Calculated properties

Calculations on the Co_Cu–Cl_Cu defect pair in Cu (Fm-3m) (108-site supercell, pair separation 2.37 Å, lattice-site separation 2.53 Å, 4 common host neighbors) with DFT (r2SCAN) yield a change in relaxation volume upon pair formation of -0.3 Å3, a maximum host-atom displacement of 0.11 Å, a Bader charge on Co of 0.25 e, a d_min(Co-Cu) of 2.51 Å, a Co off-site displacement of 0.05 Å and a Bader charge on Cl of -0.62 e.